First-principles data

According to SCAN+rVV10, ordered In0.6Ga0.4N (No. 44) has a theoretical widest band gap in the vicinity of the Fermi level of 0.366 eV and a theoretical HOMO-LUMO gap of 0.366 eV.
At the r2SCAN level, a neutral Ti vacancy defect (site 1 of 3) in Ti7Co3 (No. 186) (40 atoms per supercell) shows an average displacement of first-nearest-neighbor atoms away from the defect site of -0.680 Å and a maximum host-atom displacement Δr_max of 0.680 Å.
At the r²SCAN+SOC level, the (100) ordered CuIn0.5Al0.5Te2 surface (No. 121) (9.1 Å thick layer) (remark: doubtful: it includes the strain energy of another functional's geometry) shows a specific surface energy of 0.6 J/m².
At the TM level, Si substituting for C in hexagonal WC (P-6m2) (12.5% Si) shows a N(E) within ~0.4 eV of E_F of 0.195 states/eV per atom.
At the HISS level, La3Ni2Ge2 (No. 71) shows a theoretical energy band gap of 0.0 eV.
According to HSE06, In5Al2P4Sb3 (No. 8) has a theoretical HOMO-LUMO gap of 0.156 eV.
At the PBEsol level, the (010) surface of PbCd3S4 (Cm) (6.3 Å film) shows a specific surface energy of 0.3 J/m².
At the HSE06 level, an In-for-Hg substitution in ordered Cs0.5Rb0.5Cd0.5Hg0.5Sb (No. 156) (1/4 substitution) (remark: doubtful: a missing or small moment may come from starting with too little spin, or none) shows a total spin moment per cell of 0.000 Bohr magnetons and a maximum site-projected spin moment of 0.000 Bohr magnetons.
According to PBEsol, ordered TiSi1.25Ge0.75 (No. 8) has an atomic volume of 15 A^3/atom.
At the SG4 level, a Ge-for-Si substitution in Cu5Si (No. 8) (1/6 substitution) shows a N(E) within ~0.4 eV of E_F of 0.295 states/eV per atom.
At the r2SCAN level, a neutral Al vacancy in Ag6InAl (P4/mmm) (32-atom cell) shows an average displacement of first-nearest-neighbor atoms away from the defect site of -0.005 Å and a maximum host-atom displacement Δr_max of 0.087 Å.
According to rev-vdW-DF2, the (100) YTiNbIr2 surface (No. 119) (4.3 Å thick layer) has a N(E) within ~0.2 eV of E_F of 0.878 states/eV per atom.
According to r2SCAN, a Cd-for-Al substitution (next to 3 Ga, 2 Ge and 5 W) in W3GaAl3Ge2 (No. 5) (1/9 substitution) has a N(E) within ~0.4 eV of E_F of 0.290 states/eV per atom.
According to HSE06, a neutral In vacancy in InGa2As2Sb (Cm) (36-atom cell) has a theoretical widest band gap in the vicinity of the Fermi level of 0.558 eV and a theoretical HOMO-LUMO gap of 0.000 eV.
At the MVS level, ordered In0.75Ga0.25Te0.25Se0.75 (No. 6) shows a theoretical energy band gap of 1.6 eV.
According to HISS+SOC, CsLi2Sb (No. 59) has a theoretical min. direct gap of 1.542 eV.
According to PBEsol, neutral antisite Pt on the Fe sublattice (next to 13 Fe and 1 Pt) in Fe8Pt (No. 139) (27 atoms per supercell) has a N(E) within ~0.4 eV of E_F of 0.908 states/eV per atom, a spin polarization P close to the Fermi level of -5.32 %, a total spin moment per cell of 59.04 Bohr magnetons and a maximum site-projected spin moment of 2.534 Bohr magnetons.
At the SOGGA level, Cr5Ir (No. 123) shows a net magnetization of 0.1 μB/atom.
At the r2SCAN level, Ba substituting for K (9-fold site) in K2HZnSbS4 (P-1) (1 in 8) (remark: doubtful: a missing or small moment may come from starting with too little spin, or none) shows a substitutional energy of -0.7 eV.
According to r2SCAN, ordered Cd0.5Hg0.375Zn0.125S (No. 6) has a unit-cell parameter a of 10.10 Å, a cell length b of 4.115 Å and a c lattice constant of 10.11 Å.
According to AM05, FeAg3F7 (No. 65) (remark: not the ground state) has a N(E) within ~0.4 eV of E_F of 0.545 states/eV per atom, a spin polarization P close to the Fermi level of 33.68 % and a maximum site-projected spin moment of 3.993 Bohr magnetons.
At the PBEsol level, a (110) thin film of CdSnSb2 (~14 Å thick, outermost Sb replaced by Bi) shows a conduction band minimum below the vacuum level of 4.2 eV.
At the r2SCAN level, a neutral Ga vacancy defect in Ga2Sn2Bi (No. 139) (25-site supercell, all Δμ = 0 relative to the elemental phases) (remark: doubtful: the cells may differ in a second way, such as a distortion that only some of them made, so their differences needn't come from the stated change) shows a formation energy E_f of -0.2 eV.
According to HISS, an In-for-Pd substitution (next to 3 Ga and 6 La) in LaPdGa (No. 189) (In doping level: 11.1%) has a N(E) within ~0.4 eV of E_F of 0.477 states/eV per atom.